Computed values

Crystal; Symmetry; System; Method; Remark; Total spin moment m_s of the cell [μ_B]; Largest local spin magnetic moment μ_spin [μ_B]
HfTiZr2Si4O16; #5; neutral Si vacancy (site 1 of 3), simulation box of 24 atoms; r2SCAN+D3(BJ)-ATM; -; 4; 0.741
Hf2ZrSnO8; #47; substitutional Y impurity at the Hf site (site 1 of 2), 1 out of 4; GGA-PBEsol; doubtful; 0.330; 0.029
MgLu2S4; #141; substitutional Ga impurity at the Mg site, 1 out of 4; GGA-PBEsol; doubtful; 0.087; 0.020
InAlO3; #155; substitutional N impurity at the O site (next to 2 Al and 2 In), 1 out of 24; r2SCAN meta-GGA; -; 1; 0.596
Ge3Si3N8; #174; substitutional O impurity at the N site (next to 3 Ge), 1 out of 16; GGA-PBE; doubtful; 0.487; 0.049
Mg2GeSiN4; #82; neutral Mg vacancy (site 2 of 2), simulation box of 40 atoms; GGA-PBEsol; -; 2; 0.266
Mn2SeTe; #8; neutral Te vacancy, simulation box of 32 atoms; DFT-LDA; -; 0.000; 4.301
InAl3O6; R3; neutral Al vacancy (site 2 of 3), 40-atom cell; RPBE+D3; -; 3; 0.235
hexagonal La2O2S; -; neutral La vacancy, simulation box of 30 atoms; GGA-PBEsol; doubtful: the moment doesn't fit the electron count, so bands are partly filled on this k-mesh; 2.764; 0.306
Zr3GeO8; #121; neutral Zr vacancy (8-fold site), simulation box of 24 atoms; AM05; -; 4; 0.481
In3GaSe4; #156; neutral In vacancy (site 2 of 3), simulation box of 32 atoms; DFT-LDA; doubtful; 0.000; 0.000
NiO; #166; neutral Li at an interstitial site, simulation box of 28 atoms; GGA-PBE; doubtful: the moment doesn't fit the electron count, so bands are partly filled on this k-mesh; 0.794; 1.341
chalcopyrite AgInSe2; I-42d; neutral Se-on-Ag antisite, 32-atom cell; HSEsol; -; 1; 0.362
CsICl2; #166; substitutional S impurity at the I site, 1 out of 8; MS2; -; 1; 0.421
H4CdZnO4; #10; substitutional Cu impurity at the Zn site, 1 out of 4; r2SCAN+D3(BJ); -; 1; 0.678
GaAl2N3; #156; neutral N vacancy (next to 1 Al and 3 Ga), simulation box of 24 atoms; DFT-LDA; doubtful; 0.000; 0.000